r²SCAN+rVV10 with HSE06 band edges run on cubic titanium nickel tin (110) on top of tetragonal silver indium selenide (110) finished: valence band discontinuity ΔEv (positive if higher in TiNiSn) = 0.55 eV, conduction band discontinuity ΔEc (positive if higher in TiNiSn) = 0.26 eV
r²SCAN+rVV10 with HSE06 band edges run on R-3m B6O(01-12) on Fm-3m MnS(100) finished: valence band discontinuity ΔEv (positive if higher in B6O) = 0.34 eV, conduction band discontinuity ΔEc (positive if higher in B6O) = 0.32 eV